DFT results

the gas-phase reaction Mg(OSiMe3)2 → Mg(OSiMe3) + OSiMe3 was studied in a collision-limit estimate on ωB97M-V//PBE0-D3(BJ) (remark: not checked against measurements), where its upper limit of log10 k∞ (k∞ in s⁻¹) at 200 °C equals -34.1, its upper limit of log10 k∞ (k∞ in s⁻¹) at 300 °C equals -24.8 and its upper limit of log10 k∞ (k∞ in s⁻¹) at 400 °C equals -18.2.